Computed values

We ran DD-PBE0 on HSE06 geometries on a nickel interstitial defect in 4H-silicon carbide (space group P6_3mc, No. 186) (4H polytype, charge +2, spin 1, about C3v symmetry, nucleus: Si with 4 C at 1.85 to 1.94 Å and 1 Ni at 2.56 Å, 2.56 Å from the atom with the most spin, mean of 3 alike) and found that its atomic spin population (Voronoi partitioning) is 0.004 electrons.
When a surface Ti atom (bonded to 8 Si, and to Cl and Mo of the adsorbate; level with the adsorbate-free surface's top heavy atom) beside intact adsorbed MoO2Cl2 on clean C54-TiSi2(001) slab (at a coverage of 0.64/nm²) is calculated with r2SCAN+rVV10 (remark: the thin slab distorts; the surface is metastable, as it has a lower form; partly dissociated, with a bond stretched by over 18%; at best metastable, as a reacted form is lower), the length of the shortest titanium–silicon bond is 2.57 angstrom, the max. Ti-Si bond distance is 2.86 angstrom, the surface–adsorbate Ti–Cl bond length is 2.42 angstrom and the surface–adsorbate Ti–Mo bond length is 3.05 angstrom.
We ran r2SCAN on r2SCAN+rVV10 geometries on an O atom (in ClOS; bonded to S, and to Hf of the surface) of reacted SOCl2 (split into ClO2S (with O from the slab, on Hf) and Cl (on Hf)) on amorphous HfO2 with 6.7 OH groups/nm² (at a coverage of 0.84/nm²) (remark: one small patch, and a learned potential made the glass; other products may be lower) and found that its O Bader charge (ground state) is -1.32 e, its Bader charge on O in the core-hole state, including the charge of the hole is -0.78 e and its extra electrons in the adsorbate's Bader volumes with the core hole relative to the ground state (overestimate of charge transfer) is 0.28.
When C3H6NO3⁻ = C3H5NO3²⁻ + H⁺ in water (ligand, in any protonation state: L-serinate) is calculated with ωB97M-V/SMD//B3LYP-D4 with 12 explicit outer waters (remark: the method's mean absolute error on like measurements is 1.1 log units), the pKa (25 °C) is 15.4 and the standard Gibbs free energy of reaction at 25 °C is 87.8 kJ/mol.
When In migration by the vacancy mechanism in Al3Sc (space group Pm-3m) (on Al's site, paired with a vacancy of Al, rich limits set by the pure elements or spontaneous vacancies, ignoring other compounds) is calculated with optB86b-vdW on r2SCAN geometries (remark: the same calculation in r2SCAN missed its lab check; diffusion in real samples may be far faster), the activation energy for diffusion including vacancy formation in the aluminum-rich limit is 2.28 eV and the activation energy for diffusion including vacancy formation in the scandium-rich limit is 1.64 eV.
When Ti on Ga's site with added H near the interface of amorphous HfO2 on amorphous InGa3Zn2O8 (3.0 Å into the amorphous InGa3Zn2O8 from interface 1) is calculated with hybrid DFT (HSE06) (remark: one site in one model; shallow levels aren't counted; includes a wider rearrangement of the stack), the equilibrium charge state over the entire bandgap of amorphous InGa3Zn2O8 is 2 e.
We ran DFT (LDA) on 12.5 cat.% Gd + 6.25 cat.% Ti co-doped tetragonal ZrO2 (P42/nmc) with compensating O vacancies on 3.12% of O sites (fully relaxed Zr26Gd4Ti2O62 supercell, one special quasi-random structure) (remark: the same calculation in r2SCAN+rVV10 missed its lab check; the cell is held, and may deform if free) and found that its tr(ε^S)/3 (static, relative) is 32.4, its lowest principal low-frequency permittivity at constant strain, electronic plus ionic is 28.5, its intermediate principal static κ at fixed strain is 33.9 and its greatest principal value of the static relative permittivity tensor at zero strain change is 34.7.
When the gas-phase reaction [GaI]2 → 2 GaI is calculated with a collision-limit estimate on PBE0-D3(BJ) (remark: not checked against measurements), the log₁₀ of the upper-bound high-pressure-limit rate coefficient in s⁻¹ at 200 °C is 7.7, the log₁₀ of the upper-bound high-pressure-limit rate coefficient in s⁻¹ at 300 °C is 9.2 and the log₁₀ of the upper-bound high-pressure-limit rate coefficient in s⁻¹ at 400 °C is 10.2.
We ran ωB97X-D3(BJ) on gaseous SiH(NSi2H6)⁻ (doublet, anion of: (disilylamido)hydridosilicon) and found that its Hirshfeld atomic charge of central Si is -0.31 e, its partial charge (Hirshfeld) of the lone H on central Si is -0.14 e, its Hirshfeld charge on the disilylamido ligand is -0.55 e, its Hirshfeld spin population on the central Si atom is 0.80, its unpaired spin population on the terminal H of the central Si from Hirshfeld analysis is 0.04 and its Hirshfeld spin population on the disilylamido ligand is 0.16.
When atomic hydrogen adsorbed as a layer on Si/Ti-terminated Ti5Si3(0001) (1.44 nm² of surface per periodic cell) is calculated with rev-vdW-DF2, the electron work function at a surface coverage of 2.1 nm⁻² is 4.51 eV, the electron work function at a surface coverage of 4.2 nm⁻² is 4.53 eV, the mean Bader charge per adsorbate at 4.2 per nm² is -0.64 e, the electron work function at a surface coverage of 14.6 nm⁻² is 4.35 eV, the mean Bader charge per adsorbate at 14.6 per nm² is -0.62 e and the electron work function at a surface coverage of 23.6 nm⁻² is 4.70 eV.
When gadolinium-doped AlN, hexagonal BN-like polymorph with planarity enforced, 16.7% cation-site doping (epitaxial constraint: wurtzite-phase (0001), biaxial strain -3%, single quasirandom configuration, Al40Gd8N48) is calculated with DFT (PBEsol) (remark: not checked against measurements), the unit-cell dimension a is 3.137 angstrom and the unit-cell parameter c is 5.723 angstrom.
When gaseous V(SiH3)Cl3 (name: trichloro(silyl)vanadium) is calculated with binary-encounter-Bethe (BEB) theory on Hartree-Fock orbitals with an ωB97M-V threshold (remark: not checked against measurements; Hartree-Fock's electronic state may differ from DFT's), the total electron-impact ionization cross section at 70 eV is 15.8 Å², the total electron-impact ionization cross section at 100 eV is 15.3 Å², the total electron-impact ionization cross section at 200 eV is 12.0 Å², the total electron-impact ionization cross section at 500 eV is 6.97 Å² and the total electron-impact ionization cross section at 1000 eV is 4.21 Å².
We ran rev-vdW-DF2 on the band of the rock of SiH3 bonded to Ge (2 modes per cell) at the reacting site after the step SiH3Cl(g) → SiH3* + Cl* (at the two atoms of one dimer (bare Ge and bare Ge)) on otherwise H-passivated Si(001)-(2×1) surface (cell covering 2.4 square nanometres) (remark: the product may have lower forms) and found that its intensity-weighted mean harmonic frequency is 491 1/cm.
When a Zn atom (neighbours O at 1.90, 1.97 and 2.03 Å; H at 1.78 Å; nearest metal Zn at 3.01 Å; 1.78 Å from the defect) at an O vacancy holding two H (charge +2; as one H on metal and a hydroxyl; the missing O was bonded to 3 In and 1 Zn; nearest metals In at 1.8 Å, Zn at 2.0 Å, In at 2.4 Å, In at 2.6 Å and Ga at 3.5 Å) in amorphous InGaZnO4 is calculated with r2SCAN ΔSCF (remark: not checked against measurements; a learned potential made the glass; includes a lasting rearrangement of the glass; without the cell's charged background, about 0.2 eV higher per unit of positive charge), the Zn 2p core-level shift (CLS) from the mean Zn binding energy in the pristine film is 1.30 eV.
When an N atom (bonded to 2 C and Si) of intact adsorbed SiH(NMe2)3 on Al2O3(0001) (α phase, clean surface) (at a coverage of 0.73/nm²) is calculated with r2SCAN ΔSCF on r2SCAN+rVV10 geometries (remark: not checked against measurements), the EB(N 1s) − EB(N 1s, N bonded to 2 C and Si in gas-phase SiH(NMe2)3) is 1.04 eV, the N 1s BE shift (initial-state only, vs. N bound to 2 C and Si in (Me2N)3SiH gas) is 1.87 eV and the final-state (screening) part of the N 1s shift (relative to N bonded to 2 C and Si in gaseous SiH(NMe2)3) is -0.83 eV.
We ran LAK on r2SCAN geometries on an O atom (neighbours Ga at 1.82 Å (which has 4 O), Ga at 1.87 Å (4 O), Zn at 2.05 Å (4 O); 3.23 Å from the defect) at an O vacancy holding one H (charge +1; as H on metal; the missing O was bonded to 1 In and 2 Ga; nearest metals Ga at 1.8 Å, In at 2.3 Å, Ga at 2.7 Å, In at 3.6 Å and In at 3.6 Å) in amorphous In-Ga-Zn oxide (In:Ga:Zn = 4:1:1) (remark: such values missed their lab check; a learned potential made the glass) and found that its C_Q(¹⁷O) is 4.79 MHz and its EFG asymmetry parameter η is 0.48.
We ran rev-vdW-DF2 on r2SCAN+rVV10 geometries on one Ag atom on a substrate-free 1T-TiS2 single layer with an isolated S vacancy in the upper atomic plane of S (remark: the same calculation in r2SCAN+rVV10 missed its lab check) and found that its binding strength at the deepest site, measured from the isolated atom (positive if bound) is 2.16 eV, its relative energy of the permeation transition state (reference: isolated atom) is 0.13 eV, its energy relative to an adatom on the pristine sheet at its deepest site is -0.28 eV and its transition-state energy for passing through the sheet, relative to an adatom on the pristine sheet is 2.01 eV.
We ran r2SCAN+rVV10 on the reaction Si2H6(g) → Si2H5* + H* (dissociative adsorption; Si2H5 goes to the Ge atom and H to the Si atom) at the two atoms of one dimer (bare Ge and bare Si) on clean Ge(001)-(2×1) surface (cell cross-section 2.56 nm² parallel to the surface) (remark: not checked against measurements) and found that its E_ads of the unreacted molecule (negative = bound) is -0.60 eV and its reaction energy with the separated reactants as the zero of energy, to the product is -2.13 eV.
When YMgGa (space group P-62m, No. 189) (geometry optimized at the r²SCAN level) is calculated with r2SCAN + spin-orbit coupling, the average Fermi velocity is 4.50 ×10⁵ m/s.
We ran rev-vdW-DF2//r2SCAN+rVV10 on the reaction O-H* + SiH3(nBu) → O-SiH2(nBu)* + H2 (SiH3(nBu) = butylsilane) on amorphous SiO2 with 4.1 OH per nm² (1.45 nm² cell) (remark: r2SCAN+rVV10 missed its lab check on barriers; one patch of a glass that a learned potential made; the slab has a lower form) and found that its activation barrier from the adsorbed state is 1.49 eV and its apparent activation energy relative to the separated reactants is 0.82 eV.
We ran DFT (r2SCAN) on nickel monosilicide (space group Pnma, No. 62) (structure type MnP, lattice parameters b < a < c, [010] tensile test under uniaxial stress conditions) and found that its initial modulus of elasticity is 95 GPa.
We ran HSE06 on r2SCAN+rVV10 geometries on wurtzite Al0.75Sc0.25N doped with O (12.5% of anion sites), charge-compensated by cation vacancies (4.17% of cation sites) (fully relaxed Al34Sc12N42O6 supercell, one special quasi-random structure) (remark: this method missed its lab check) and found that its calculated band-gap energy (counting any defect levels) is 4.16 eV.
When the reaction Al(CH3CH(CH2)CH3)3* + Ti(N(CH3)2)2Cl2* → Al(CH3CH(CH2)CH3)3Cl* + Ti(N(CH3)2)2Cl* on Al-terminated γ-TiAl(110) is calculated with rev-vdW-DF2 (remark: this method puts whole depositions too far uphill), the reaction energy E_rxn, non-interacting separate adsorbates is 0.06 eV.
We ran r2SCAN+rVV10 on H2 adsorbed on amorphous Si3N4 surface with 4.3 NH2 and 4.3 NH groups per nm² after MoO2Br2 reacts with N-H* to form N-MoO2Br* and release HBr (cell footprint 1.16 nm²) (remark: one patch of a glass that a learned potential made; the precursor's own reaction is doubtful; the slab has a lower form) and found that its supercell dipole moment change due to adsorption, positive when the positive end points to the vacuum is 0.00 e Å, its adsorption-energy ZPE correction is 0.06 eV and its molar entropy of adsorption (harmonic) at 250 °C and 1 bar is -73 J/(mol K).
When the reaction SnH2(OH2)(g) + e⁻ → SnH2⁻(g) + H2O(g) is calculated with r2SCAN-D4//ωB97X-D3(BJ) (remark: not checked against measurements), the thermodynamic threshold (T = 0 K) is -0.80 eV.
We ran DFT (PBEsol) on w-AlN:In with In at 16.7% of cation sites, filling adjacent (0001) cation layers successively (Al40In8N48 periodic cell, no epitaxial constraint, relaxed lattice, free of domain walls) (remark: not checked against measurements) and found that its C11 is 333 GPa, its C12 is 126 GPa, its C13 is 104 GPa, its C33 is 344 GPa and its C44 is 90 GPa.
We ran scalar-relativistic r2SCAN on a free pair of neutral arsenic and indium atoms (lowest electronic state found, unrestricted calculation) and found that its total spin squared ⟨S²⟩ at an interatomic distance of 1.3 Å is 0.00, its total spin squared ⟨S²⟩ at an interatomic distance of 1.4 Å is 0.00, its total spin squared ⟨S²⟩ at an interatomic distance of 1.5 Å is 0.00, its total spin squared ⟨S²⟩ at an interatomic distance of 1.6 Å is 0.00, its total spin squared ⟨S²⟩ at an interatomic distance of 1.8 Å is 0.00 and its total spin squared ⟨S²⟩ at an interatomic distance of 2 Å is 2.01.
When the gas-phase reaction Zr(SiH3)4 → Zr(SiH3)3 + SiH3 is calculated with r2SCAN-D4//PBE0-D3(BJ) (remark: not checked against measurements), the reaction enthalpy for bond cleavage at 298 K is 214.4 kJ/mol.
We ran PBEsol + a Boltzmann size-effect model on rock-salt niobium monocarbide (no grain boundaries, completely diffuse surface scattering, orientation average) (remark: not checked against measurements; its bulk resistivity comes from a calculation that missed its lab check) and found that its ρ_film (5 nm, 295 K) is 24.9 μΩ-cm, its ρ_film (10 nm, 295 K) is 21.2 μΩ-cm, its ρ_film (20 nm, 295 K) is 19.4 μΩ-cm and its ρ_film (50 nm, 295 K) is 18.5 μΩ-cm.
When the [Ni(NO3)(OH)(H2O)4] species in an aqueous medium (octahedral, triplet, ligand bound by 1 O; ligand, in any protonation state: nitrate) is calculated with B3LYP-D4/C-PCM with no outer waters, the oxygen–hydrogen bond length for the most positive hydrogen is 0.971 angstrom, the zero-point energy correction is 333.7 kJ/mol and the number of atoms directly bonded to the nickel atom is 6.
When interstitial H near the interface of ZrO2/SiO2 on Si(001) (6.5 Å into the Si from interface 1, the upper (001) face of Si against SiO2, bonded to 2 Si at charge +1, bonded to 1 Si at charge -1) is calculated with HISS (remark: one site in one model; its depth differs with its charge; the same calculation in HSE06 missed its lab check), the effective U for charge state 0 is -0.20 eV.
When the gas-phase reaction GaH2(OtBu) → GaH2(OH) + Me2C=CH2 is calculated with CCSD(T)//PBE0-D3(BJ) (remark: not checked against measurements), the ΔH^‡(298 K), single step is 253.2 kJ/mol.